Computed values

Within r2SCAN, an In atom (bonded to 5 O; 2.56 Å from the defect) at interstitial H (charge +1; as a hydroxyl; nearest metals In at 2.6 Å, Zn at 2.6 Å, Ga at 2.7 Å, In at 2.8 Å and Zn at 2.8 Å) in amorphous InGaZnO4 with a low mass density of 5.24 g cm⁻³ (remark: such values missed their lab check, which had only other elements; a learned potential made the glass) is found to have a ¹¹⁵In NMR quadrupolar coupling parameter C_Q of -203 MHz and a η (EFG) of 0.65.